Calculations on LiZnCl3 (Cmc21) with HSE06 hybrid DFT yield a computed band-gap energy of 5.88 eV. Calculations on MnIn8V7O32 (Fmm2) with HSE06 hybrid DFT yield a computed band-gap energy of 3.31 eV. Calculations on Mg3Te2Se (Cc) with HSEsol yield a computed band-gap energy of 3.13 eV. With HSE06 hybrid DFT, we obtain for SrPbLa8Si6O26 (P3) a computed band-gap energy of 6.02 eV. Calculations on TeS2 (R-3m) with evGW0 yield a computed band-gap energy of 0.71 eV. Calculations on BaBi4O9 (P2/c) with HSE06 hybrid DFT yield a computed band-gap energy of 1.93 eV. With HSEsol, we obtain for Cu8In4Al4AsTe15 (P1) a computed band-gap energy of 0.00 eV. Calculations on Tl2CuNbS4 (C2/c) with HSE06 hybrid DFT yield a computed band-gap energy of 2.54 eV. Calculations on brucite Mg(OH)2 (P-3m1) with HSE06+D3 yield a computed band-gap energy of 6.56 eV. Calculations on TaGe2 (P6222) with r2SCANh yield a computed band-gap energy of 0.00 eV. Measurements on it find a band gap of 0 eV (C40, a metal, no gap). With HSE06 hybrid DFT, we obtain for BiInS2 (P21/m) a computed band-gap energy of 0.20 eV. With r2SCAN meta-GGA, we obtain for Bi2Mg4O9 (P-3c1) a computed band-gap energy of 1.85 eV. Calculations on half-Heusler MnIrSb (F-43m) with r2SCAN meta-GGA yield a computed band-gap energy of 0.00 eV. Calculations on Ca6Ag2Al (Immm) with r2SCAN meta-GGA yield a computed band-gap energy of 0.00 eV. With HSE06+D3, we obtain for ordered Mg0.8Zn0.2O (I4/m) a computed band-gap energy of 5.49 eV. Calculations on Ruddlesden–Popper NaPrTiO4 with HSE06 hybrid DFT (remark: 4f levels left out) yield a computed band-gap energy of 4.28 eV.